crystal  symmetry  case  method  remark  result
reaction Ru(acac)3* + O* → Ru(acac)2* + CH3C(O)2CHC(CH3)O* on Ru(10-15) precovered with 5.9 O per nm²  -  1.69 nm² cell, acac: acetylacetonate  harmonic transition-state theory on RPBE//rev-vdW-DF2  the layer rearranges into a higher form than its reference, and a lower one may exist; the search may have missed a lower arrangement of the layer; the barrier may be too low, as DFT didn't follow the whole path; DFT didn't follow the whole path; may be too fast, as any rise to the separated fragments isn't counted  log10 of the forward rate constant in s⁻¹ (200 °C, per site at unit coverages) -9.3; log10 of the forward rate constant in s⁻¹ (300 °C, per site at unit coverages) -5.5; log10 of the forward rate constant in s⁻¹ (400 °C, per site at unit coverages) -2.9
amorphous InGaZnO_x (In/Ga/Zn molar ratio 2/1/3)  -  In atom (bonded to 5 O; 3.92 Å from the defect) at interstitial H (charge +1; as a hydroxyl; nearest metals Zn at 2.4 Å, Ga at 2.4 Å, In at 2.4 Å, Zn at 2.6 Å and In at 2.7 Å)  HSE06 on r²SCAN geometries  such values missed their lab check, which had only other elements; a learned potential made the glass; includes a lasting rearrangement of the glass  quadrupole coupling C_Q of ¹¹⁵In -216 MHz
ordered AlSb0.5As0.5  P-4m2  Pd incorporated on the Al sublattice, ordered phase of the alloy  HSE06  spin-orbit coupling matters here, and is left out; less sure for a partly filled d or f shell; a charge may not be stable  transition level above valence band (-1/-2) 1.30 eV; transition level below conduction band (-1/-2) 0.05 eV
MoP (molybdenum phosphide)  P-6m2  O interstitial, lowest-energy site, O coordinated by 3 Mo and 6 P, relative to gas-phase O2  r²SCAN  not checked against measurements  solution energy (without zero-point energy) 0.24 eV; solution energy (with zero-point energy) 0.28 eV